Computed values

With DFT-HSE06, we obtain for interstitial Zn near the interface of amorphous Al2O3 on amorphous InGa3Zn2O8 (0.7 Å into the amorphous InGa3Zn2O8 from interface 2, bonded to 4 O at charge +2) (remark: one site in one model; shallow levels aren't counted; includes a wider rearrangement of the stack) a charge state stable throughout the band gap of amorphous InGa₃Zn₂O₈ of 2 e.